When ThCoAl (space group C2/m, #12) is calculated with DFT-r2SCAN, the formation energy per atom is -0.43 eV per atom.
We ran DFT-r2SCAN on Zr2Tc (space group I4/mmm, #139) and found that its formation energy per atom is -0.29 eV per atom.
When LiInBr4 (space group I-4, #82) is calculated with r2SCAN+rVV10, the formation energy per atom is -1.21 eV per atom.
We ran DFT-r2SCAN on SrAuSiH (space group P3m1, #156) and found that its formation energy per atom is -0.59 eV per atom.